(0001)-oriented β-Si3N4 surface, 5.9 Å film by PBE0@PBE => conduction band minimum below the vacuum level 3.13 eV [experimental value: Si3N4 (amorphous): electron affinity 2 eV]
monoclinic Cd3Hg2STe4 [Cm, No. 8] by revTPSS (remark: doubtful: the gap is so narrow that the bands may be crossed or inverted) => calculated bandgap 0.11 eV
antifluorite Mg2Ge [Fm-3m, No. 225] by PBE0 => calculated bandgap 1.21 eV [experimental value: band gap 0.55 eV (polycrystal, thermal gap, extrapolated to 0 K)]
(010)-oriented orthorhombic CdHgZnTe3 surface [Imm2, No. 44], 9.0 Å film by r2SCAN => mean distance to the closest neighbouring atom 2.706 Å, z_max − z_min of the slab's atomic positions 7.341 Å, shortest interatomic distance d_min 2.598 Å
(010)-oriented α-ZrSi surface, 7.5 Å film by PBEsol => mean density of states in a window of roughly ±0.2 eV centred on EF 0.466 states/eV per atom
TiSnSe4 [P2/m], sheet, 2 layers by optB88-vdW => vacuum work function 5.94 eV
rhombohedral GeSi2N4 [R3m, No. 160], neutral missing nitrogen atom (V_N) (site 3 of 4), 28-atom cell by GFN1-xTB (tight binding) => calculated widest band gap in the vicinity of the Fermi level 1.175 eV, calculated HOMO-LUMO gap 0.000 eV
TiO2, (110)-oriented film, about 13 Å thick, with S for the outermost O by PBE => calculated bandgap 0.00 eV